DFT results

Crystal	Space group	Case	Theory	Remark	Result
CuIrS2(100) slab	P2/m	film 11.8 angstroms in thickness	DFT-PBEsol	-	surface energy 0.92 J/m²
C8NbTa7	P2/m	-	DFT-r2SCAN	-	lattice constant a 5.469 Å; lattice constant b 3.157 Å; lattice constant c 10.47 Å
Co2Ir2Ru	R-3m	-	DFT-r2SCAN	-	lattice constant a 2.662 Å; lattice constant c 31.89 Å; density 15.35 g/cm³; mean distance to the nearest neighbour 2.596 Å; shortest distance between two atoms 2.593 Å
AgAl5Co2Cu2(010) slab	Cm	film 6.0 angstroms in thickness	DFT-r2SCAN	-	surface energy 1.63 J/m²
AlBaZn2	R-3m	neutral aluminum vacancy, cell size N_atoms = 32	DFT-r2SCAN	-	mean outward shift of the defect site's first shell of neighbours -0.090 Å; largest shift of a host atom 0.124 Å
SiSrZn	P6_3/mmc	neutral carbon interstitial, 24-atom cell, μi = μi(pure element)	DFT-PBEsol	-	defect formation energy 2.39 eV
Mn2SiW	Fm-3m	tantalum at the tungsten position, 1 in every 8 substituted	DFT-r2SCAN	-	substitution energy -0.51 eV
Zn5S4Te	I-4	(100) surface, 8.7 Å film	DFT-HSE06	-	surface energy 0.86 J/m²
NbVGe2Sb2	P4mm	Ti substituting for Nb, 1 in 4	PET-MAD-S 1.6 (machine-learned potential)	-	substitution energy -0.26 eV
CdHg2Te3(010) slab	Cc	film 20.7 angstroms in thickness	HISS	-	electron affinity 4.39 eV
Ag4Ge3SnSr2	C222	-	v2-sregTM	-	density of states within about 0.4 eV of the Fermi level 0.423 states/eV per atom
Al3Co2NbTi2	Pmm2	neutral nitrogen interstitial, cell size N_atoms = 32	r²SCAN+rVV10	doubtful	density of states within about 0.4 eV of the Fermi level 0.616 states/eV per atom; spin polarisation near the Fermi level 19.58 %; net spin moment of the cell 6.539 μB; largest spin moment on one atom 1.289 μB
As4Cu4GeSi3Zr4	I-42m	-	DFT-HSE06	doubtful: it includes the strain energy of another functional's geometry	energy of mixing from ZrCuGeAs and ZrCuSiAs in the P4/nmm structure 0.946 meV/atom
LaVO4	P21/c	In substituting for V, 25% In	DFT-HSE06	-	mean distance from the doped site to its 4 nearest neighbours 2.106 Å; change in volume per atom 6.115 %
PdNb2S6	C2/m	neutral H interstitial, 27-atom cell	PBEsol+DMFT	-	largest lasting moment of a d shell in the paramagnet 0.062 μB; largest instantaneous moment of a d shell 1.648 μB
CaS5Sn2	Pmmn	2D sheet, 2-layer stack	optB88-vdW	-	calculated smallest direct gap 1.288 eV
InMgNi2	P4/mmm	neutral nickel vacancy, 32-atom cell, μi = μi(pure element)	r²SCAN-L	doubtful: it includes the strain energy of another functional's geometry	defect formation energy 0.13 eV
CdMgSe4Zn2	Pmm2	neutral selenium vacancy (next to 2 Cd and 2 Zn), 32-atom cell, μi = μi(pure element)	DFT-HSE06	-	defect formation energy 3.20 eV
SrHfCu4Al2	P-6m2	neutral Sr interstitial, 32-atom cell	r²SCAN+D3(BJ)-ATM	-	density of states within about 0.4 eV of the Fermi level 0.392 states/eV per atom
C3N6Y2	C2/m	arsenic at the nitrogen position (site 2 of 3), doped with 8.33% arsenic	DFT-HSE06	-	lattice constant a 18.37 Å; lattice constant b 3.691 Å; lattice constant c 5.225 Å; mean distance from the doped site to its nearest neighbour 1.800 Å; change in volume per atom 25.32 %
Ti4Mo3Al9	P4/mmm	neutral Mo vacancy (site 2 of 2), 32-atom cell	DFT-r2SCAN	-	mean outward shift of the defect site's first shell of neighbours -0.004 Å; largest shift of a host atom 0.031 Å
Hf5Pd3(110) slab	P4/mmm	film 11.4 angstroms in thickness	DFT-PBEsol	-	surface energy 1.92 J/m²
TlCuHfS3	Cmcm	(110) surface, 10.6 Å film	DFT-PBEsol	-	surface energy 0.58 J/m²
MgP2Zn2(11-20) slab	P-3m1	film 7.8 angstroms in thickness	TASK	-	calculated smallest direct gap 2.347 eV